DFT results

InGaZnO₄ (amorphous), H atom (neighbours Zn at 1.71 Å (which has 3 O), Zn at 2.00 Å (5 O); nearest O at 2.22 and 2.42 Å) with the most spin in its sphere at interstitial H (charge 0; as H on metal; nearest metals Zn at 1.7 Å, Zn at 2.0 Å, Ga at 2.7 Å, Zn at 2.9 Å and In at 3.2 Å)
functional: HSE06 on r²SCAN geometries
remark: a learned potential made the glass; this form is never the stable one in HSE06
isotropic hyperfine constant A_iso of ¹H: 969 MHz
weakest principal hyperfine coupling to the hydrogen-1 nucleus: 965 MHz
¹H A-tensor principal value (middle by absolute value): 969 MHz
strongest principal hyperfine coupling to the hydrogen-1 nucleus: 974 MHz